ωB97M-V/SMD//B3LYP-D4 with no outer waters run on [Zn(C5H7O2)2(H2O)2](aq), octahedral, singlet, ligand bound by 4 carbonyl O; ligand, in any protonation state: acetylacetonate finished: intrinsic atomic orbital charge on Zn = 1.55 e, mean intrinsic atomic orbital charge per acetylacetonate ligand = -0.82 e, mean intrinsic atomic orbital charge per water ligand = 0.05 e, intrinsic atomic orbital charge on the most positive H = 0.426 e